First-principles data

formula & system & theory & remark & result \\
\hline
amorphous InGaZnO4 of low density (4.75 g/cm³) & O atom (neighbours Ga at 1.84 Å (which has 4 O), Ga at 1.86 Å (3 O), Zn at 1.91 Å (4 O); 2.99 Å from the defect) at an O vacancy with one H 3.6 Å away (charge 0; as H on metal; the missing O was bonded to 1 In, 2 Ga and 1 Zn; the metals nearest to the vacant site are Ga at 1.8 Å, Zn at 2.7 Å, Ga at 3.0 Å, Ga at 3.4 Å and Ga at 3.7 Å) & HSE06 on r2SCAN geometries & a learned potential made the glass; this form is never the stable one in HSE06 & net s spin on the atom (in its PAW sphere) 0.011 electrons; net p spin on the atom (in its PAW sphere) 0.061 electrons \\
amorphous gallium-zinc oxide (1:2 Ga:Zn) & H atom (neighbours Ga at 1.62 Å (which has 3 O), Zn at 1.82 Å (3 O); nearest O at 2.81 and 2.84 Å) at an O vacancy holding one H (charge 0; as H on metal; the missing O was bonded to 1 Ga and 3 Zn; nearest metals Ga at 1.7 Å, Zn at 2.0 Å, Zn at 2.8 Å, Zn at 3.1 Å and Ga at 3.5 Å) & LAK on r2SCAN geometries & a learned potential made the glass; the structure isn't a minimum in HSE06; it may ionize in a larger cell; this form is never the stable one in HSE06 & net s spin on the atom (in its PAW sphere) 0.001 electrons \\
amorphous In-Zn oxide (In:Zn = 1:2) & In atom (neighbours O at 2.16, 2.18, 2.26, 2.29 and 2.59 Å; nearest metal Zn at 2.86 Å; 1.78 Å from the defect) with the most spin in its sphere at an O vacancy with one H 2.4 Å away (charge 0; as H on metal; the missing O was bonded to 2 In and 1 Zn; the metals nearest to the vacant site are In at 1.8 Å, Zn at 1.8 Å, In at 2.4 Å, In at 3.1 Å and Zn at 3.7 Å) & r²SCAN & a learned potential made the glass; this form is never the stable one in HSE06 & net s spin on the atom (in its PAW sphere) 0.088 electrons; net p spin on the atom (in its PAW sphere) 0.068 electrons; net d spin on the atom (in its PAW sphere) 0.008 electrons \\
amorphous indium-gallium oxide (1:5 In:Ga) & In atom (neighbours O at 2.05, 2.06, 2.08, 2.12 and 2.57 Å; nearest metal In at 3.04 Å; 2.8 Å from the defect) at an O vacancy with one H 2.8 Å away (charge 0; as H on metal; the missing O was bonded to 1 In and 2 Ga; the metals nearest to the vacant site are Ga at 2.1 Å, In at 2.2 Å, Ga at 2.6 Å, In at 2.8 Å and Ga at 3.2 Å) & LAK on r2SCAN geometries & a learned potential made the glass; this form is never the stable one in HSE06 & net s spin on the atom (in its PAW sphere) 0.019 electrons; net p spin on the atom (in its PAW sphere) 0.013 electrons; net d spin on the atom (in its PAW sphere) 0.009 electrons \\
amorphous indium-gallium oxide (1:2 In:Ga) & In atom (neighbours O at 2.05, 2.11, 2.13, 2.25 and 2.26 Å; nearest metal Ga at 3.01 Å; 5.11 Å from the defect) at an O vacancy with one H 3.7 Å away (charge 0; as H on metal; the missing O was bonded to 3 Ga; the metals nearest to the vacant site are Ga at 1.8 Å, Ga at 1.9 Å, In at 2.7 Å, Ga at 2.9 Å and Ga at 3.8 Å) & r²SCAN & a learned potential made the glass; this form is never the stable one in HSE06 & net s spin on the atom (in its PAW sphere) 0.003 electrons; net p spin on the atom (in its PAW sphere) 0.001 electrons; net d spin on the atom (in its PAW sphere) 0.000 electrons \\
amorphous Ga-Zn oxide (Ga:Zn = 2:1) & O atom (neighbours Ga at 1.84 Å (which has 4 O), Ga at 1.87 Å (4 O), Zn at 1.99 Å (3 O); 3.4 Å from the defect) at an O vacancy (charge +1; the missing O was bonded to 2 Ga and 2 Zn; nearest metals Zn at 1.8 Å, Zn at 1.8 Å, Ga at 2.1 Å, Ga at 2.4 Å and Ga at 3.5 Å) & HSE06 on r2SCAN geometries & a learned potential made the glass; this form is never the stable one in HSE06 & net s spin on the atom (in its PAW sphere) 0.005 electrons; net p spin on the atom (in its PAW sphere) 0.034 electrons \\
amorphous mixed oxide of indium, gallium and zinc in the atomic proportions 1:1:4 & Zn atom (neighbours O at 1.87, 1.92 and 2.00 Å; nearest metal Ga at 2.64 Å; 4.89 Å from the defect) at an O vacancy holding one H (charge 0; as H on metal; the missing O was bonded to 2 Ga and 2 Zn; nearest metals Ga at 1.8 Å, Zn at 1.8 Å, Zn at 2.5 Å, Ga at 2.6 Å and Zn at 3.3 Å) & r²SCAN & a learned potential made the glass; it may ionize in a larger cell; this form is never the stable one in HSE06 & net s spin on the atom (in its PAW sphere) 0.023 electrons; net p spin on the atom (in its PAW sphere) 0.037 electrons; net d spin on the atom (in its PAW sphere) 0.022 electrons \\
amorphous indium-gallium oxide (1:1 In:Ga) & In atom (neighbours O at 2.01, 2.06, 2.09, 2.27 and 2.54 Å; nearest metal Ga at 3.30 Å; 3.92 Å from the defect) at an O vacancy with one H 3.2 Å away (charge 0; as H on metal; the missing O was bonded to 1 In and 2 Ga; the metals nearest to the vacant site are In at 1.6 Å, Ga at 2.0 Å, Ga at 2.7 Å, Ga at 3.5 Å and In at 3.7 Å) & HSE06 on r2SCAN geometries & a learned potential made the glass; this form is never the stable one in HSE06 & net s spin on the atom (in its PAW sphere) 0.002 electrons; net p spin on the atom (in its PAW sphere) 0.001 electrons; net d spin on the atom (in its PAW sphere) 0.001 electrons \\